Simulation summary

Formula	Space group	Functional	Result
Ba₃Ga₃N₅	C2/c, monoclinic	r2SCAN	elastic constant (C11) 141 GPa; elastic constant (C12) 44.8 GPa; elastic constant (C13) 59.8 GPa; elastic constant (C22) 178 GPa; elastic constant (C23) 61.8 GPa; elastic constant (C33) 122 GPa
CuAg₂Au₅	I4/mmm, tetragonal	r2SCAN	elastic constant (C11) 161 GPa; elastic constant (C12) 130 GPa; elastic constant (C13) 127 GPa; elastic constant (C33) 166 GPa; elastic constant (C44) 38.5 GPa; elastic constant (C66) 40.3 GPa